1. SrIr2 [Fd-3m]: r2SCAN meta-GGA sizes of spin moments (with spin-orbit coupling, Ir) 0.15 μB, net spin moment (with spin-orbit coupling) 0.28 μB per formula unit
2. monoclinic Ce3Y2ThS6 [C2/m]: r2SCAN meta-GGA sizes of spin moments (with spin-orbit coupling, Ce) 0.97 μB
3. Tl2NpBr8 [C2/m]: r²SCAN+rVV10 sizes of spin moments (with spin-orbit coupling, Np) 2.77 μB
4. BaInOsO6 [P312]: r2SCAN meta-GGA sizes of spin moments (with spin-orbit coupling, Os) 0.34 μB
5. La5Ta2O12 [C2/m]: r2SCAN meta-GGA sizes of spin moments (with spin-orbit coupling, Ta) 0.16 μB
6. W3MoFe8 [P3m1]: r2SCAN meta-GGA sizes of spin moments (with spin-orbit coupling, Mo) 0.29 μB, sizes of spin moments (with spin-orbit coupling, Fe) 2.65 μB, net spin moment (with spin-orbit coupling) 20.99 μB per formula unit
7. tetragonal MnAuAl2 [P4/mmm]: r2SCAN meta-GGA sizes of spin moments (with spin-orbit coupling, Mn) 3.10 μB
8. orthorhombic Rb2Pu2Br7 [Cmmm]: r²SCAN+U sizes of spin moments (with spin-orbit coupling, Pu) 5.11 μB, net spin moment (with spin-orbit coupling) 10.73 μB per formula unit
9. orthorhombic CrGa2Sb2 [Ibam]: r2SCAN meta-GGA sizes of spin moments (with spin-orbit coupling, Cr) 2.38 μB
10. triclinic VS4I [P-1]: r²SCAN+rVV10 sizes of spin moments (with spin-orbit coupling, V) 0.61 μB
11. cubic Ce4Sb3 [I-43d]: r²SCAN+rVV10 sizes of spin moments (with spin-orbit coupling, Ce) 1.31 μB, net spin moment (with spin-orbit coupling) 6.90 μB per formula unit
12. monoclinic KFePuS3 [P21/m]: r²SCAN+rVV10 sizes of spin moments (with spin-orbit coupling, Fe) 3.21 μB, sizes of spin moments (with spin-orbit coupling, Pu) 4.39 μB, sizes of spin moments (with spin-orbit coupling, S) 0.12 μB
13. rhombohedral Ra4NiRe2O12 [R-3m]: r²SCAN+U sizes of spin moments (with spin-orbit coupling, Ni) 1.74 μB, net spin moment (with spin-orbit coupling) 2.00 μB per formula unit
14. monoclinic Cs2OsH7 [C2/c]: r2SCAN meta-GGA sizes of spin moments (with spin-orbit coupling, Os) 0.23 μB
15. monoclinic Rb3Ba2NpS6 [C2/m]: r²SCAN+rVV10 sizes of spin moments (with spin-orbit coupling, Np) 2.20 μB
16. trigonal BaLaRh2Sb2 [P-3m1]: r²SCAN+rVV10 sizes of spin moments (with spin-orbit coupling, Rh) 0.23 μB
17. tetragonal PuS2 [P4/nmm]: r2SCAN meta-GGA sizes of spin moments (with spin-orbit coupling, Pu) 4.47 μB
18. trigonal RbSrPuBr6 [P-31c]: r²SCAN+rVV10 sizes of spin moments (with spin-orbit coupling, Pu) 4.64 μB, net spin moment (with spin-orbit coupling) 4.86 μB per formula unit
19. Ta3Mn8Ga [P3m1]: r2SCAN meta-GGA sizes of spin moments (with spin-orbit coupling, Ta) 0.11 μB
20. trigonal Tl2PuBr6 [P-31m]: r²SCAN+rVV10 sizes of spin moments (with spin-orbit coupling, Pu) 3.84 μB
21. triclinic NpAm(PO4)2 [P-1]: r2SCAN meta-GGA sizes of spin moments (with spin-orbit coupling, Np) 3.26 μB, sizes of spin moments (with spin-orbit coupling, Am) 5.49 μB, net spin moment (with spin-orbit coupling) 9.71 μB per formula unit
22. orthorhombic BiCr2TaO8 [Cmmm]: r²SCAN+U sizes of spin moments (with spin-orbit coupling, Cr) 2.40 μB
23. orthorhombic VWO4 [Pbcn]: r²SCAN+U sizes of spin moments (with spin-orbit coupling, V) 1.54 μB, sizes of spin moments (with spin-orbit coupling, W) 0.50 μB, net spin moment (with spin-orbit coupling) 2.97 μB per formula unit
24. orthorhombic Ce3Tl5 [Cmcm]: r2SCAN meta-GGA sizes of spin moments (with spin-orbit coupling, Ce) 1.05 μB
25. monoclinic EuWF6 [C2/m]: r²SCAN+U sizes of spin moments (with spin-orbit coupling, Eu) 6.39 μB, sizes of spin moments (with spin-orbit coupling, W) 1.14 μB
26. orthorhombic LiAc4PtO8 [Cmmm]: r2SCAN meta-GGA sizes of spin moments (with spin-orbit coupling, Pt) 0.32 μB
27. tetragonal Sr2Eu2SbAsO [I4mm]: r²SCAN+rVV10 sizes of spin moments (with spin-orbit coupling, Eu) 6.59 μB, net spin moment (with spin-orbit coupling) 13.96 μB per formula unit
28. tetragonal Ta4FeRu3 [I4/mmm]: r2SCAN meta-GGA sizes of spin moments (with spin-orbit coupling, Fe) 2.18 μB, net spin moment (with spin-orbit coupling) 2.56 μB per formula unit
29. tetragonal AmTe2O5Br [I4/mmm]: r²SCAN+rVV10 sizes of spin moments (with spin-orbit coupling, Am) 5.47 μB
30. NiIr2Pt [Pmm2]: r2SCAN meta-GGA sizes of spin moments (with spin-orbit coupling, Ni) 0.49 μB, net spin moment (with spin-orbit coupling) 0.67 μB per formula unit
31. cubic TaCo4Pd [F-43m]: r2SCAN meta-GGA sizes of spin moments (with spin-orbit coupling, Ta) 0.47 μB, sizes of spin moments (with spin-orbit coupling, Co) 1.79 μB, net spin moment (with spin-orbit coupling) 6.05 μB per formula unit
32. rhombohedral NiMnTe3 [R-3]: r2SCAN meta-GGA sizes of spin moments (with spin-orbit coupling, Ni) 0.53 μB, sizes of spin moments (with spin-orbit coupling, Mn) 3.92 μB